Computed values

* AgPt (P4/nmm): PBEsol lowest optical phonon at the zone centre (negative if imaginary) 81.35 cm⁻¹, resistivity from phonons at 300 K (in the basal plane) 9.258 μΩ cm, resistivity from phonons at 300 K (along c) 15.03 μΩ cm, electron-phonon coupling constant λ 0.364, electrons' mean free path at 300 K 10.76 nm
* Ag6In (C2/m): r2SCAN volume 18 Å³/atom
* InLaMgSr (F-43m): r2SCAN density of states within about 0.2 eV of the Fermi level 0.626 states/eV per atom, mean Fermi velocity 3.565 10⁵ m/s, Drude plasma energy (mean over directions) 2.761 eV, resistivity times mean free path, ρλ (mean over directions) 28.93 10⁻¹⁶ Ω m²
* Al4CuRu (P3m1): PET-OMAD-S (machine-learned potential) energy of formation 0.0 eV/atom
* AlHf2N (P63/mmc), on the lattice of Ti2AlN: r2SCAN density of states within about 0.2 eV of the Fermi level 0.314 states/eV per atom
* AlNbO4 (Cmmm), +1.5% uniaxial strain along [100]: PBEsol energy relative to the unstrained cell 3.842 meV/atom, uniaxial stress, positive in tension 8.326 GPa
* Be2CdS4Zn (Pm), on the lattice of Be2ZnCdSe4: r2SCAN static permittivity 11
* ordered Mg0.2Cd0.8O (I4/m), -2% biaxial strain in the (100) plane: PBEsol volume 12 Å³/atom